Simulation summary

first transition state in the aqueous oxidation of the Si-Sn bond of SiH2(OH)-SnH3 (a cluster model of SiGeSn) by H2O2, 3 further explicit waters, etchant at 1 mol/L, multistep oxidation; at this point: Si-O forms, Si-Sn breaks and H transfer by B3LYP-D4/C-PCM -> Si–Sn distance to the leaving group 2.721 angstrom, imaginary-mode frequency ν_i (magnitude) 520 cm^-1, incipient Si–O bond length 1.946 angstrom, forming bond–leaving group bond angle 174 degrees
first transition state (TS1) in the aqueous reaction of F⁻ with SiH2(OH)-SnH3 (SiGeSn model cluster, Si-Sn scission), 3 further explicit waters, etchant at 1 mol/L, direct path with no adduct; at this point: Si-F forms and Si-Sn breaks by B3LYP-D4/C-PCM -> Si–Sn distance to the leaving group 2.620 angstrom, imaginary-mode frequency ν_i (magnitude) 132 cm^-1, incipient Si–F bond length 2.358 angstrom, forming bond–leaving group bond angle 178 degrees